Within r2SCAN meta-GGA, Ir (fcc) sigma-9 (221)[1-10] symmetric tilt boundary containing Th (one solute atom per 0.89 nm²) (remark: not checked against measurements) is found to have an energy change on moving the solute from a substitutional site in bulk Ir to the free-surface site where cleavage leaves it of -4.40 eV.
the coherent Ir(111)/Ru(0001) interface doped with Th (one solute atom per 0.77 nm², matched at 1:1 surface cells, rotated by 0°, Ru strained by 0.5% and 0.5%) was studied in r2SCAN meta-GGA (remark: not checked against measurements; an idealized interface, with no sites tried inside the Ru; the conductor would break within itself first), where its FS segregation energy on the Ru side of the fracture (reference: substitutional solute in bulk Ir, negative = bound) equals -2.68 eV.
Ru segregant at the Ti-terminated Ir(111)/TiN(111) coincidence interface (one solute atom per 1.02 nm², matched at 16:13 surface cells, rotated by 13.9°, TiN strained by 0.8% and 0.8%) was studied in r2SCAN meta-GGA (remark: not checked against measurements; an idealized interface, with no sites tried inside the TiN; the conductor would break within itself first), where its free-surface segregation energy of a solute from a substitutional site in bulk Ir to the TiN fracture surface (negative if bound) equals 0.45 eV.
O at the coincidence interface of Ir(111) with O-terminated α-quartz SiO2(0001) (one solute atom per 0.83 nm², matched at 13:4 surface cells, rotated by 13.9°, SiO2 strained by -0.4% and -0.4%) was studied in r2SCAN meta-GGA (remark: not checked against measurements; an idealized interface, with no sites tried inside the SiO2; the partner has distorted; the fracture surfaces are metastable; the bare oxygen-rich face may have a lower form), where its ΔE_seg (free surface) for a solute moving from a bulk Ir substitutional site onto the Ir fracture surface, negative if bound equals -3.73 eV.
Cl at the coincidence interface of Ir(111) with Si-terminated 3C-SiC(111) (one solute atom per 0.77 nm², matched at 4:3 surface cells, rotated by 30°, SiC strained by 1.9% and 1.9%) was studied in r2SCAN meta-GGA (remark: not checked against measurements; an idealized interface, with no sites tried inside the SiC; the conductor would break within itself first; includes a transfer of charge that parted faces wouldn't have), where its free-surface segregation energy of a solute from a substitutional site in bulk Ir to the SiC fracture surface (negative if bound) equals -7.83 eV.
Within r2SCAN meta-GGA, Th at the coincidence interface of Ir(111) with Ta-terminated WC-type TaN(0001) (one solute atom per 1.02 nm², matched at 16:13 surface cells, rotated by 13.9°, TaN strained by 2.7% and 2.7%) (remark: not checked against measurements; an idealized interface, with no sites tried inside the TaN; the host has moments that may be an artifact; the conductor would break within itself first) is found to have a ΔE_seg (free surface) for a solute moving from a bulk Ir substitutional site onto the Ir fracture surface, negative if bound of -4.45 eV.
Cl at the coincidence interface of Ir(111) with β-Si3N4(0001) (one solute atom per 1.60 nm², matched at 25:3 surface cells, rotated by 30°, Si3N4 strained by 3.2% and 3.2%) was studied in r2SCAN meta-GGA (remark: not checked against measurements; an idealized interface, with no sites tried inside the Si3N4; may not be fully relaxed), where its ΔE_seg (free surface) for a solute moving from a bulk Ir substitutional site onto the Ir fracture surface, negative if bound equals -6.26 eV.
Within r2SCAN+rVV10, Th at the Ir(111)/bilayer graphene coincidence interface (one solute atom per 0.83 nm², matched at 13:16 surface cells, rotated by 13.9°, graphene strained by -0.5% and -0.5%) (remark: not checked against measurements; an idealized interface, with no sites tried inside the graphene) is found to have a free-surface segregation energy from a substitutional site in bulk Ir (negative if bound) (solute on the graphene fracture surface) of 3.33 eV.